{"formula": "freestanding (001)-oriented ZrO2 thin film 6 cation layers thick, cut from the ferroelectric orthorhombic Pca2_1 phase", "case": "polar axis c, 1×2 cell, with 2 × (OH⁻ added on the positive face and H⁺ added on the negative face), doped with 1 Y for Zr and 1 interstitial H per 53 Å² cell, dopants in the middle layers", "xc": "r2SCAN+rVV10", "remark": "not checked against measurements", "solution energy, taking up bixbyite Y2O3 and H2O and giving off monoclinic ZrO2 [eV per Y]": -0.182}
{"formula": "free-standing (0001) film of 6 cation layers cut from hexagonal (P-3m1) La2O3", "case": "p(2×2), bare surfaces, 1 Y_La per 53 Å² cell in the top cation layer, hkl on a = 3.9, b = 3.9, c = 6.1 Å", "xc": "PBEsol on r2SCAN+rVV10 geometries", "remark": "not checked against measurements", "solution energy (taking up bixbyite Y2O3 and giving off hexagonal La2O3) [eV per Y]": 0.654, "change in vacuum-level discontinuity on dopant incorporation (surface near the dopants minus remote surface) [eV]": -0.12}
{"formula": "a free-standing (111) film of 6 cation layers cut from polar orthorhombic (Pca21) Hf0.5Zr0.5O2", "case": "polar axis c, Hf and Zr in alternate planes, with 1 × (OH⁻ added on the positive face and H⁺ added on the negative face), doped with 2 Y for Hf and 1 O vacancy per 45 Å² cell, dopants in the outermost cation layer at the polarization's positive face", "xc": "r2SCAN+rVV10", "remark": "not checked against measurements; includes a lasting rearrangement of the host", "E_sol (from bixbyite Y2O3, releasing m-HfO2) [eV per Y]": -0.873}
{"formula": "free-standing TiO2 in the rutile structure (P42/mnm, (110) slab, thickness = 6 cation layers)", "case": "2×1, no adsorbates, 2 Y_Ti + 1 V_O / 38 Å², dopants in the outermost cation layer", "xc": "r2SCAN+rVV10", "remark": "not checked against measurements; includes a lasting rearrangement of the host", "solution energy (taking up bixbyite Y2O3 and giving off rutile TiO2) [eV per Y]": 0.375, "change in vacuum-level discontinuity on dopant incorporation (surface near the dopants minus remote surface) [eV]": -0.58}
{"formula": "a free-standing (111) film of 6 cation layers cut from polar orthorhombic (Pca21) HfO2", "case": "polar axis c, with 1 × (OH⁻ added on the positive face and H⁺ added on the negative face), doped with 2 Y for Hf and 1 O vacancy per 45 Å² cell, dopants in the outermost cation layer at the polarization's negative face", "xc": "one-shot HSE06 on r2SCAN+rVV10 orbitals and geometries", "remark": "not checked against measurements; includes a lasting rearrangement of the host", "E_sol (from bixbyite Y2O3, releasing m-HfO2) [eV per Y]": -0.465}